Simulation summary

Calculations on TiSiC₂ (space group P3m1) (biaxially strained by -1.5% in the ordered crystal's own (0001) plane) with DFT (PBEsol) yield a lattice constant a of 3.131 Å and a c-axis lattice parameter of 10.67 Å.
Calculations on ordered Zr₀.₅Ti₀.₅Si (space group P2₁/m) with r2SCAN meta-GGA (remark: doubtful: it includes the strain energy of another functional's geometry) yield a ΔEf of -0.9 eV/atom.
Calculations on the V_Ti⁰ defect in ordered Sr₀.₅Ca₀.₅TiO₃ (space group I-42m) (periodic cell with 40 atoms) with TPSS yield a total magnetization of the cell of 4 μB and a maximum local spin moment of 0.375 μB.
With DFT (PBEsol), we obtain for TiWC2 (space group R-3m) an average DOS within approximately ±0.4 eV of the Fermi level of 0.328 states/eV per atom.
With GW (G0W0@PBEsol), we obtain for rocksalt NaH a calculated band gap of 6.0 eV.
With r2SCAN meta-GGA, we obtain for a 2D form of MoVS₃Te (space group Pm) (2 monolayers) (remark: doubtful) a work function Φ of 6.0 eV.
With SCAN, we obtain for Sn substituting for As in Ga3NPAs (space group P3m1) (1 in 4) (remark: doubtful: it includes the strain energy of another functional's geometry) a substitution energy of 1.7 eV.
With PBE+D2, we obtain for L10 NiZn (space group P4/mmm) an average DOS within approximately ±0.2 eV of the Fermi level of 0.310 states/eV per atom and an average Fermi velocity of 7.279 10⁵ m/s.
With DFT (PBE), we obtain for a (0001)-oriented beta-Sn₃N₄ surface (space group P6₃/m) (film 8.7 angstroms in thickness) a specific surface energy of 1.5 J/m^2.
Calculations on ordered Sn₀.₅Ge₀.₅Sb₂Te₄ (space group Cm) with PET-MAD-S 1.6 (machine-learned potential) (remark: doubtful: it includes the strain energy of another functional's geometry) yield a ΔEf of -0.1 eV/atom.
Calculations on SrPd2As2 (space group P4/nmm) with DFT (PBE) yield a lattice constant a of 4.484 Å and a c-axis lattice parameter of 10.16 Å.
Calculations on a (11-20)-oriented C₂Si surface (space group P3m1) (film 8.8 angstroms in thickness) with HSE03 (remark: doubtful: the step to a band edge, which was taken from another method's bands, may not hold here) yield an ionisation energy of 5.1 eV.